Simulation summary

crystal & space group & case & theory & remark & ⁸⁹Y Fermi contact coupling a_iso [MHz] & anisotropic ⁸⁹Y hyperfine parameter b (A∥ = a + 2b) [MHz] \\
\hline
cubic Y2O3 & No. 206 & Ge_Y–V_O complex, charge -2, spin 1/2, on the Y site with 6 O at a mean 2.28 Å, about C1 symmetry, nucleus: Y with 5 O at 2.23 to 2.29 Å, 3.24 Å from the atom with the most spin & PBEsol on HSE06 geometries & the isotropic part lacks core polarization & -9.27 & -1.63 \\